Computed values

## V5Cr4Ni [P4/mmm]
PET-OMat-S (machine-learned potential) results
elastic constant C44: 21.07 GPa
Poisson's ratio (Hill average): 0.402
longitudinal speed of sound in a polycrystal: 6.066 km/s
transverse speed of sound in a polycrystal: 2.455 km/s
elastic Debye temperature: 358.0 K

## rhombohedral Ag₆TeO₆ [No. 148]
DFT (PBEsol) results
elastic constant C44: 24.02 GPa
Poisson's ratio (Hill average): 0.386
longitudinal speed of sound in a polycrystal: 3.398 km/s
transverse speed of sound in a polycrystal: 1.463 km/s
elastic Debye temperature: 203.8 K

## Ca4GeS5 [I4]
PET-OMat-S (machine-learned potential) results
elastic constant C44: 27.05 GPa
Poisson's ratio (Hill average): 0.228
longitudinal speed of sound in a polycrystal: 5.976 km/s
transverse speed of sound in a polycrystal: 3.546 km/s
elastic Debye temperature: 410.5 K

## cubic francium scandium silver chloride (Fr₂ScAgCl₆) [No. 225]
DFT (PBEsol) results
elastic constant C44: 12.39 GPa
Poisson's ratio (Hill average): 0.343
longitudinal speed of sound in a polycrystal: 3.106 km/s
transverse speed of sound in a polycrystal: 1.518 km/s
elastic Debye temperature: 167.4 K

## tetragonal lithium copper gallium selenide (LiCuGa₂Se₄) [No. 121]
PET-MAD-S 1.6 (machine-learned potential) results
elastic constant C44: 30.81 GPa
Poisson's ratio (Hill average): 0.296

## trigonal Fe₃Co₂Ni₃ intermetallic [No. 156]
MEAM (force field) results
elastic constant C44: 61.99 GPa
Poisson's ratio (Hill average): 0.332

## tetragonal V₂TiGa₂ intermetallic [No. 127]
PET-MAD-S 1.6 (machine-learned potential) results
elastic constant C44: 130.6 GPa
highest zone-centre vibration of the computed cell: 342.8 cm⁻¹
Poisson's ratio (Hill average): 0.230
longitudinal speed of sound in a polycrystal: 6.482 km/s
transverse speed of sound in a polycrystal: 3.838 km/s
elastic Debye temperature: 517.3 K

## hexagonal Ca₂Mg₃Ir intermetallic [No. 194]
PET-OMat-S (machine-learned potential) results
elastic constant C44: 26.99 GPa
Poisson's ratio (Hill average): 0.306
longitudinal speed of sound in a polycrystal: 4.173 km/s
transverse speed of sound in a polycrystal: 2.204 km/s
elastic Debye temperature: 255.9 K

## tetragonal titanium nickel germanide (TiNiGe₂) [No. 129]
MACE-MPA-0 (machine-learned potential) results
elastic constant C44: 85.30 GPa
Poisson's ratio (Hill average): 0.275
longitudinal speed of sound in a polycrystal: 5.427 km/s
transverse speed of sound in a polycrystal: 3.022 km/s
elastic Debye temperature: 407.4 K

## trigonal Nb₅V₂CN₆ [No. 156]
MACE-MPA-0 (machine-learned potential) results
elastic constant C44: 73.66 GPa
Poisson's ratio (Hill average): 0.336

## tetragonal sodium mercury gallium oxide (NaHg₂GaO₄) [No. 121]
DFT (PBEsol) results
elastic constant C44: 27.78 GPa
Poisson's ratio (Hill average): 0.412
longitudinal speed of sound in a polycrystal: 3.607 km/s
transverse speed of sound in a polycrystal: 1.396 km/s
elastic Debye temperature: 189.8 K

## rhombohedral CoCu₆ intermetallic [No. 166]
PET-OMat-S (machine-learned potential) results
elastic constant C44: 45.39 GPa
Poisson's ratio (Hill average): 0.338
longitudinal speed of sound in a polycrystal: 4.979 km/s
transverse speed of sound in a polycrystal: 2.461 km/s
elastic Debye temperature: 362.9 K

## Ti5Ru [P63/mmc]
PET-OMat-S (machine-learned potential) results
elastic constant C44: 45.01 GPa
Poisson's ratio (Hill average): 0.334
longitudinal speed of sound in a polycrystal: 5.785 km/s
transverse speed of sound in a polycrystal: 2.889 km/s
elastic Debye temperature: 377.4 K

## tetragonal ordered Zr₀.₅Ti₁.₅Mn [No. 123]
MACE-MPA-0 (machine-learned potential) results
elastic constant C44: 42.91 GPa
Poisson's ratio (Hill average): 0.340

## LiBaBi [P63/mmc]
SevenNet-0 (machine-learned potential) results
elastic constant C44: 13.42 GPa
Poisson's ratio (Hill average): 0.296
longitudinal speed of sound in a polycrystal: 2.990 km/s
transverse speed of sound in a polycrystal: 1.608 km/s
elastic Debye temperature: 165.4 K

## CdGaAsSe [R3m]
DFT (r2SCAN) results
elastic constant C44: 24.29 GPa
Poisson's ratio (Hill average): 0.296
longitudinal speed of sound in a polycrystal: 4.248 km/s
transverse speed of sound in a polycrystal: 2.288 km/s
elastic Debye temperature: 258.3 K

## rhombohedral LaNi₂In intermetallic [No. 166]
SevenNet-0 (machine-learned potential) results
elastic constant C44: 20.81 GPa
Poisson's ratio (Hill average): 0.342
longitudinal speed of sound in a polycrystal: 3.653 km/s
transverse speed of sound in a polycrystal: 1.790 km/s
elastic Debye temperature: 219.6 K

## tetragonal Mg₂ScCu intermetallic [No. 139]
PET-OMat-S (machine-learned potential) results
elastic constant C44: 37.19 GPa
Poisson's ratio (Hill average): 0.287
longitudinal speed of sound in a polycrystal: 5.175 km/s
transverse speed of sound in a polycrystal: 2.827 km/s
elastic Debye temperature: 347.7 K

## tetragonal rhodium nickel indium boride (Rh₂NiInB) [No. 123]
hybrid DFT (HSE06) results
elastic constant C44: 72.16 GPa
Poisson's ratio (Hill average): 0.300
longitudinal speed of sound in a polycrystal: 5.805 km/s
transverse speed of sound in a polycrystal: 3.101 km/s
elastic Debye temperature: 438.6 K

## tetragonal gold aluminum sulfide (AuAlS₂) [No. 84]
MACE-MPA-0 (machine-learned potential) results
elastic constant C44: 6.42 GPa
Poisson's ratio (Hill average): 0.174
longitudinal speed of sound in a polycrystal: 1.954 km/s
transverse speed of sound in a polycrystal: 1.228 km/s
elastic Debye temperature: 132.8 K

## tetragonal lanthanum iron gallium carbide (La₂FeGaC) [No. 123]
MACE-MPA-0 (machine-learned potential) results
elastic constant C44: 27.11 GPa
Poisson's ratio (Hill average): 0.316
longitudinal speed of sound in a polycrystal: 4.198 km/s
transverse speed of sound in a polycrystal: 2.178 km/s
elastic Debye temperature: 262.9 K

## Cd2Hg2SSe3 [P3m1]
Stillinger-Weber (force field) results
elastic constant C44: 23.58 GPa
Poisson's ratio (Hill average): 0.297
longitudinal speed of sound in a polycrystal: 3.640 km/s
transverse speed of sound in a polycrystal: 1.954 km/s
elastic Debye temperature: 216.3 K

## cubic Zr₂MoRh intermetallic [No. 225]
DFT (PBEsol) results
elastic constant C44: 57.66 GPa
Poisson's ratio (Hill average): 0.315
longitudinal speed of sound in a polycrystal: 5.479 km/s
transverse speed of sound in a polycrystal: 2.847 km/s
elastic Debye temperature: 366.4 K

## rhombohedral Mn₃Sn₂ intermetallic [No. 166]
MACE-MPA-0 (machine-learned potential) results
remark: not the ground state
elastic constant C44: 36.69 GPa
Poisson's ratio (Hill average): 0.170
longitudinal speed of sound in a polycrystal: 3.728 km/s
transverse speed of sound in a polycrystal: 2.350 km/s
elastic Debye temperature: 297.7 K